r2SCAN run on Au4GeP10 (R3m), neutral P-on-Au antisite (4-fold site), 30-atom cell finished: density of states within about 0.4 eV of the Fermi level = 0.239 states/eV per atom
PBEsol run on Ti₅Ge₃ (#193), Si_{Ge}, 1/12 substitution finished: density of states within about 0.4 eV of the Fermi level = 0.736 states/eV per atom
r²SCAN+SOC run on AlInLa (#157), neutral Alᵢ, calculated in a cell of 27 atoms (remark: doubtful: the cells may differ in a second way, such as a distortion that only some of them made, so their differences needn't come from the stated change) finished: density of states within about 0.4 eV of the Fermi level = 0.414 states/eV per atom
PBEsol run on TiAl3-type Pd3In (I4/mmm), Ti substituting for In, 1 in 8 finished: density of states within about 0.4 eV of the Fermi level = 0.547 states/eV per atom
PBEsol run on CoSr₂O₂Cl₂ (#139), Cu_{Co}, 1/5 substitution (remark: doubtful: two programs disagree under PBEsol) finished: density of states within about 0.4 eV of the Fermi level = 0.354 states/eV per atom
PBEsol run on CaF2-type NiSi₂ finished: density of states within about 0.4 eV of the Fermi level = 0.293 states/eV per atom
PBEsol+SOC run on VZr₂Ta₃Hf₃ (#146) finished: density of states within about 0.4 eV of the Fermi level = 1.304 states/eV per atom, energy of mixing from HfTaZr and HfTaV in the P3m1 structure = -21.59 meV/atom
PBEsol run on A15 Cr₃Si finished: density of states within about 0.4 eV of the Fermi level = 0.679 states/eV per atom
HSE06 run on Al₄Y₅La (#123) finished: density of states within about 0.4 eV of the Fermi level = 0.540 states/eV per atom
rev-vdW-DF2 run on Sn₅NiY₃ (#157), Al_{Sn} (9-fold site), 1/15 substitution finished: density of states within about 0.4 eV of the Fermi level = 0.593 states/eV per atom
PBEsol run on Bi₂AlGa (#160), neutral V_{Bi} (next to 3 Al and 1 Ga), calculated in a cell of 28 atoms finished: density of states within about 0.4 eV of the Fermi level = 0.363 states/eV per atom
SCAN run on Ga₂Co₄NbTa (#123) finished: density of states within about 0.4 eV of the Fermi level = 0.256 states/eV per atom, spin polarisation near the Fermi level = 70.72 %, largest spin moment on one atom = 1.167 μB, energy of mixing from TaCo2Ga and NbCo2Ga in the Fm-3m structure = -0.473 meV/atom
HSE06 run on Ti4SiN2 (Cmcm), neutral Ti-on-Si antisite, 42-atom cell finished: density of states within about 0.4 eV of the Fermi level = 0.403 states/eV per atom
HISS run on Pt₆TiMg (#123) finished: density of states within about 0.4 eV of the Fermi level = 0.450 states/eV per atom
r2SCAN run on In₃Pt₁₂Ta (#123), Ge_{In} (site 1 of 2), 1/6 substitution finished: density of states within about 0.4 eV of the Fermi level = 0.429 states/eV per atom
OFR2 run on Y₂LaMg₉ (#12), neutral Mg_{Y}, calculated in a cell of 36 atoms finished: density of states within about 0.4 eV of the Fermi level = 0.783 states/eV per atom